Computed values

LAK on r2SCAN geometries predicts that an O atom (bonded to 2 Ga and 2 Zn; 3.41 Å from the defect) at an O vacancy (charge 0; the missing O was bonded to 2 Ga and 1 Zn; nearest metals Ga at 1.3 Å, Zn at 1.9 Å, Ga at 2.5 Å, Ga at 3.1 Å and Zn at 3.4 Å) in amorphous InGaZnO4 (remark: such values missed their lab check; a learned potential made the glass) has a ¹⁷O quadrupole coupling constant (C_Q) of 3.14 MHz.